Computed values

According to HSE06, Co₂RuFeY₄ (space group Pm) (+1.5% biaxial strain in the (010) plane, other dimensions held) (remark: doubtful: the cell isn't fully relaxed) has a total magnetic moment per atom of 0.60 μB/atom.